Computed values

Within HSE06, Al incorporated in place of trivalent C (bonded to three Si) near the interface between SiO$_{2}$ and basal-plane 4H-SiC (0.9 Å into the 4H-SiC from interface 2, the C face, (000-1), of 4H-SiC against SiO2) (remark: one site in one model; one charge is only metastable; its depth differs with its charge; this method missed its lab check) is found to have a trap energy E$_{T}$ − E$_{V}$ for the -1/-2 transition, with E$_{V}$ of 4H-SiC of 3.44 eV.
interstitial carbon close to the interface of Al$_{2}$O$_{3}$ with the (0001) face of 4H-SiC (4.0 Å into the amorphous Al2O3 from interface 2, the C face, (000-1), of 4H-SiC against Al2O3, bonded to 1 Al + 2 O at charge +2, bonded to 5 Al at charge -4) was studied in HSE06 (remark: one site in one model; the glass itself may hold the carrier; includes a wider rearrangement of the stack; its depth differs with its charge; this method missed its lab check), where its trap energy E$_{T}$ − E$_{V}$ for the 0/-3 transition, with E$_{V}$ of 4H-SiC equals 2.45 eV, its 0/-3 charge-transition level with respect to the 4H-SiC CBM, positive below it equals 0.68 eV, its thermodynamic transition level ε(0/-3) relative to the valence band maximum of amorphous Al$_{2}$O$_{3}$ equals 4.53 eV and its thermodynamic transition level (0/-3), energy below the conduction band minimum of amorphous Al$_{2}$O$_{3}$ equals 0.91 eV.